First-principles data

We ran CCSD(T)//ωB97X-D3(BJ) on the gas-phase dissociative ionization e⁻ + Ta(NEt)I3 → TaI3 + NEt⁺ (rearranged) + 2 e⁻ (remark: not checked against measurements; a ground state's spin is unsure) and found that its thermodynamic threshold (T = 0 K) is 13.43 eV.
When the gas-phase dissociative electron attachment e⁻ + HfCl3(hmds) → HfCl2(hmds) + Cl⁻ (hmds: bis(trimethylsilyl)amido) is calculated with PBE0-D3(BJ)//ωB97X-D3(BJ) (remark: not checked against measurements), the thermodynamic threshold (T = 0 K) is 1.67 eV.
When the gas-phase dissociative electron attachment e⁻ + Y(NHMe)3 → Y(NHMe)2⁻ + NHMe is calculated with r²SCAN-D4//ωB97X-D3(BJ) (remark: not checked against measurements), the thermodynamic threshold (T = 0 K) is 2.97 eV.
We ran r²SCAN-D4//ωB97X-D3(BJ) on the gas-phase dissociative electron attachment e⁻ + Ti(OMe)4(NHMe2) → Ti(OMe)4⁻ + HNMe2 (remark: not checked against measurements) and found that its thermodynamic threshold (T = 0 K) is 0.56 eV.